At the MACE-MPA-0 (machine-learned potential) level, Li3PS4 (space group I-42m) shows a formation energy from the elements of -0.9 eV atom⁻¹. At the r²SCAN+D3(BJ) level, In4Sb4Se3S (space group Cm, #8) shows a formation energy from the elements of -0.4 eV atom⁻¹. In the lab, SrI2 (Pbca) shows a formation enthalpy of -558.1 kJ/mol (298 K). According to r²SCAN, SrI2 (space group Pbca) has a formation energy from the elements of -2.1 eV atom⁻¹. At the HSE level, Cd2Hg2ZnS5 (space group I-4m2, #119) shows a formation energy from the elements of -0.6 eV atom⁻¹.